Crystal; Symmetry; Theory; Average distance d_avg from Lu to the 4 nearest atoms [Å]
Lu₂GaAlO₆; #12; GGA-PBE; 2.204